{"formula": "Au2Zn2In(100) surface", "sg": "No. 127", "case": "3.9-Å-thick slab", "xc": "r²SCAN", "remark": "doubtful", "vacuum work function [eV]": 4.33}
{"formula": "CoPdSb2(10-10) surface", "sg": "No. 164", "case": "17.1-Å-thick slab", "xc": "HISS", "vacuum work function [eV]": 4.81}
{"formula": "CuAl2Se4", "sg": "I-42m", "case": "(101) surface, 9.5 Å film", "xc": "LDA", "vacuum work function [eV]": 5.82}
{"formula": "Sc2Ti2CBi2", "case": "thin film exposing the (001) face, ~15 Å thick, indexed on the ordered crystal's axes", "xc": "PBEsol", "vacuum work function [eV]": 3.17}
{"formula": "Zr3MoRu2Si3(010) surface", "sg": "No. 38", "case": "17.7-Å-thick slab", "xc": "r²SCAN", "vacuum work function [eV]": 3.93}
{"formula": "Ti2NbPd", "sg": "P4/mmm", "case": "(110) surface, 9.0 Å film", "xc": "HSE06", "vacuum work function [eV]": 4.14}
{"formula": "Mg5TiIr6(001) surface", "sg": "No. 71", "case": "19.5-Å-thick slab", "xc": "r²SCAN", "vacuum work function [eV]": 4.18}
{"formula": "CaGa2Sn(001) surface", "sg": "No. 62", "case": "11.3-Å-thick slab", "xc": "r²SCAN", "vacuum work function [eV]": 4.18}
{"formula": "WPt5(100) surface", "sg": "No. 65", "case": "3.9-Å-thick slab", "xc": "WC", "vacuum work function [eV]": 5.24}
{"formula": "NiAu4Sn10(0001) surface", "sg": "No. 166", "case": "19.9-Å-thick slab", "xc": "SOGGA", "vacuum work function [eV]": 4.00}
{"formula": "Mg2LaZn2Sn2", "case": "thin film exposing the (11-20) face, ~9 Å thick, indexed on the ordered crystal's axes", "xc": "r²SCAN", "vacuum work function [eV]": 3.88}
{"formula": "Y3Ru2Ni(101) surface", "sg": "No. 123", "case": "9.6-Å-thick slab", "xc": "r²SCAN", "vacuum work function [eV]": 3.15}